r2SCAN+U predicts that NiV2O6 (Pmc21) has a theoretical least direct gap of 2.25 eV. HSE06 predicts that CsCuS (Cmcm) has a theoretical least direct gap of 2.68 eV and a theoretical band gap with spin-orbit coupling of 2.67 eV. HSE06 predicts that SrY4Si3O13 (P-6) has a theoretical least direct gap of 6.18 eV and a theoretical band gap with spin-orbit coupling of 6.18 eV. HSE06 gives Ag2Mg7SnTe10 (P2) a theoretical least direct gap of 1.09 eV and a theoretical band gap with spin-orbit coupling of 0.96 eV. In the lab, Bi2Mo3O12 (P21/c) shows a band gap of 2.88 eV. HSE06 gives alpha-Bi2Mo3O12 a theoretical least direct gap of 3.72 eV. HSE06 gives SiC3 (I-42d) a theoretical least direct gap of 2.33 eV. HSE06 predicts that PbCdS2 (R-3m) has a theoretical least direct gap of 1.77 eV and a theoretical band gap with spin-orbit coupling of 1.35 eV. HSE06 predicts that NaPrTe2 (I4/mcm) (remark: 4f levels left out) has a theoretical least direct gap of 0.67 eV and a theoretical band gap with spin-orbit coupling of 0.45 eV. HSE06 predicts that EuSbO4 (P21/c) has a theoretical least direct gap of 3.58 eV. HSE06 predicts that HfAl4C4 (P63mc) has a theoretical least direct gap of 1.40 eV and a theoretical band gap with spin-orbit coupling of 0.64 eV. HSE06 predicts that KMnS2 (C2/c) has a theoretical least direct gap of 1.52 eV. HSEsol gives Ag2MgSiSe4 (I-42m) a theoretical least direct gap of 1.79 eV, a theoretical band gap with spin-orbit coupling of 1.71 eV, a density of 4.95 g/cm³ and an energy above competing phases of 30 meV/atom. r2SCAN predicts that MgAlBO4 (Pnma) has a theoretical least direct gap of 7.33 eV. HSE06 predicts that InGeSe (R-3m) has a theoretical least direct gap of 0.75 eV and a theoretical band gap with spin-orbit coupling of 0.72 eV. HSE06 gives MgMn2O4 (I41/amd) a theoretical least direct gap of 3.33 eV. HSE06 gives LiGa2SbSe2 (P63mc) a theoretical least direct gap of 2.00 eV. HSE06 gives Rb2SiO3 (Cmcm) a theoretical least direct gap of 5.17 eV, a density of 3.67 g/cm³ and an energy above competing phases of 30 meV/atom. HSE06 predicts that AgCuZnSiS4 (I-4) has a theoretical least direct gap of 2.88 eV, a theoretical band gap with spin-orbit coupling of 2.78 eV, a density of 4.14 g/cm³ and an energy above competing phases of 25 meV/atom. HSE06 gives BaSrSmAgO5 (Pmc21) (remark: 4f levels left out) a theoretical least direct gap of 2.58 eV and a theoretical band gap with spin-orbit coupling of 2.42 eV. MS2 predicts that Cs18Ti4O17 (P-1) has a theoretical least direct gap of 1.56 eV. HSE06 gives BaZn(PO4)F (P21/c) a theoretical least direct gap of 6.14 eV. HSE06 predicts that K5LiCa3Ge6As12 (P-62m) has a theoretical least direct gap of 0.29 eV. HSE06 gives Mg2ZnO3 (Cmc21) a theoretical least direct gap of 4.29 eV, a density of 3.79 g/cm³ and an energy above competing phases of 57 meV/atom. r2SCAN gives Ag3ScI6 (P31m) a theoretical least direct gap of 2.10 eV. HSE06 predicts that sulvanite-type Cu3TaTe4 has a theoretical least direct gap of 2.25 eV. HSE06 gives ZnAlON (Pmn21) a theoretical least direct gap of 3.60 eV. HSE06 predicts that Na4Ag2VCl8 (I4/mmm) has a theoretical least direct gap of 2.81 eV. Experiment gives Sb2O5 (C2/c) a density of 6.7 g/cm³. Experiment gives Sb2O5 (phase not stated) a band gap of 3.0 eV (anodic passive film on the metal). HSE06 gives Sb2O5 (C2221) a theoretical least direct gap of 3.29 eV, a theoretical band gap with spin-orbit coupling of 3.29 eV, a density of 5.97 g/cm³ and an energy above competing phases of -95 meV/atom. HSE06 predicts that Bi2Mn(TeO6)(SeO4)2 (P-31c) has a theoretical least direct gap of 3.16 eV and a theoretical band gap with spin-orbit coupling of 3.15 eV. HSE06 predicts that CuNbWO6 (P-421m) has a theoretical least direct gap of 1.68 eV. HSE06 predicts that YAlBr6 (P-1) has a theoretical least direct gap of 3.96 eV. HSE06 gives CaGe4O9 (C2) a theoretical least direct gap of 5.10 eV and a theoretical band gap with spin-orbit coupling of 5.10 eV.